Calculated properties

Crystal; Symmetry; Theory; Result
Y5ScIn6; Immm; DFT (r2SCAN); volume 25.8 Å³/atom
In2WO6; P212121, no. 19; DFT (r2SCAN); "electron mass (along c) 1.1 m_e; electron mass (along b) 3.0 m_e; electron mass (along a) 4.0 m_e"